Simulation summary

Task: estimate the rev-vdW-DF2 result for Hf₄SeSTe₆ (No. 156).
Answer: shear modulus (Hill average) 19.73 GPa, Young's modulus (Hill average) 47.35 GPa, energy of mixing from Hf2SeTe3 and Hf2STe3 in the P-3m1 structure -0.551 meV/atom and Poisson's ratio (Hill average) 0.200

Q: What does PBEsol give for SbTeS (P-1)?
A: The shear modulus (Hill average) is 12.15 GPa, the Young's modulus (Hill average) is 31.07 GPa, the Poisson's ratio (Hill average) is 0.279, the longitudinal speed of sound in a polycrystal is 2.665 km/s, the transverse speed of sound in a polycrystal is 1.475 km/s and the elastic Debye temperature is 161.3 K.

Task: estimate the SevenNet-0 (machine-learned potential) result for SnGePt₂O₈ (No. 71).
Answer: shear modulus (Hill average) 66.93 GPa, Young's modulus (Hill average) 177.7 GPa, highest zone-centre vibration of the computed cell 710.3 cm⁻¹, Poisson's ratio (Hill average) 0.327, longitudinal speed of sound in a polycrystal 5.507 km/s and transverse speed of sound in a polycrystal 2.792 km/s

Q: What does SevenNet-0 (machine-learned potential) give for VIr2Te4Se2 (Cm)?
A: The shear modulus (Hill average) is 17.03 GPa, the Young's modulus (Hill average) is 46.28 GPa, the highest zone-centre vibration of the computed cell is 208.6 cm⁻¹, the energy of mixing from VIr2Te6 and VIr2Se6 in the C2/m structure is 12.35 meV/atom, the Poisson's ratio (Hill average) is 0.359 and the longitudinal speed of sound in a polycrystal is 2.997 km/s.